DFT (LDA) predicts that Pt2Ti2GeSi [No. 160] (remark: doubtful) has a static dielectric constant of 23.4.
DFT-PBEsol predicts that K3GeSe3 [No. 12] ((010) plane strained biaxially by -2.4%) has a static dielectric constant of 8.9.
DFT-PBEsol gives ZnLiPSe4 [No. 82] a static dielectric constant of 9.0.
DFT-PBEsol gives CsNbO3 [R3m] a static dielectric constant of 13.4.